{"compound": "La₂B₄O₉", "space_group": "P1̄, #2", "system": "(1 1 0) slab", "method": "r2SCAN+rVV10", "surface energy σ [J/m^2]": 1.01}
{"compound": "Cs₂Mg₃Te₄", "space_group": "Ibam, #72", "system": "(0 1 0) slab", "method": "r2SCAN+rVV10", "surface energy σ [J/m^2]": 0.36}
{"compound": "Cu₂MgGeTe₄", "space_group": "I4̄2m, #121", "method": "r2SCAN with independent particles and HSE06's gap, at long wavelengths", "independent-particle birefringence Δn in the long-wavelength limit": 0.223, "independent-particle refractive index in the long-wavelength limit": 3.27}
{"compound": "BeAl₂SiN₄", "space_group": "Pc, #7", "method": "hybrid DFT (HSE06)", "calculated band-gap energy [eV]": 6.42}
{"compound": "SrMg₆MnO₈", "space_group": "P4/mmm, #123", "system": "(1 1 2) slab", "method": "r2SCAN+U", "surface energy σ [J/m^2]": 1.67}
{"compound": "SmAu2Si2", "space_group": "I4/mmm", "method": "DFT (r2SCAN)", "remark": "4f moments left out", "magnetic moment [μ_B/atom]": 0.00}
{"compound": "YbBr₂", "space_group": "Pbcn, #60", "system": "(1 0 0) slab", "method": "DFT (r2SCAN)", "surface energy σ [J/m^2]": 0.30}
{"compound": "SrMg₂Au₄", "space_group": "I4/mmm, #139", "method": "DFT (r2SCAN)", "cell volume per atom [Å³ per atom]": 20.5}
{"compound": "Rb₂Sb₃Te₆", "space_group": "C2/m, #12", "method": "DFT (r2SCAN)", "intrinsic resistivity at 300 K [μΩ cm]": 115.0}
{"compound": "CuIn5Te8", "space_group": "P-42m", "method": "AMSET without the carriers' screening of phonons (r2SCAN's bands fitted to HSE06's, with spin-orbit coupling)", "relative contribution of polar optical phonons to hole scattering in the pure crystal at 600 K [%]": 93, "best-to-worst-axis S²σ ratio at 600 K from AMSET, at the hole concentration that maximises the best-axis S²σ": 201.6, "p-type PF_max (AMSET, best axis, 600 K) [μW/(cm K²)]": 12.8, "σ (p = 10¹⁹ cm⁻³, 600 K, AMSET) [S/cm]": 37, "AMSET-calculated mobility at 600 K for a hole concentration of 10¹⁹ cm⁻³ [cm2/V·s]": 23}
{"compound": "LuAlSi", "space_group": "Cmcm", "method": "DFT (r2SCAN)", "mass per unit volume [g/cm³]": 6.92, "signed distance to the hull of all other phases (positive above) [meV atom⁻¹]": -8, "E_coh [eV atom⁻¹]": 4.81, "electronic DOS g(E_F) [per eV per atom]": 0.26}
{"compound": "Ti₃SiN₂", "space_group": "P6₃/mmc, #194", "method": "linear response in r2SCAN", "electron-phonon coupling parameter λ_el-ph": 0.52}
{"compound": "TbOsGa₃", "space_group": "Pm3̄m, #221", "method": "r2SCAN, for the best-conducting or the mean polarisation", "remark": "above a zero of ε1 at 1.01 eV that is too damped to count", "first plasmon energy E_p (best-conducting or mean polarisation) [eV]": 17.04}
{"compound": "Zr3Nb2Ge3", "space_group": "P63/mcm", "system": "(11-22) surface", "method": "DFT (r2SCAN)", "workfunction [eV]": 3.82}
{"compound": "Pr4Mg5Ge6", "space_group": "Cmc21", "system": "(001) surface", "method": "DFT (r2SCAN)", "surface energy σ [J/m^2]": 1.08}
{"compound": "BiOS", "space_group": "I4/mmm, #139", "method": "hybrid DFT (HSE06)", "calculated direct gap E_g^dir [eV]": 1.77}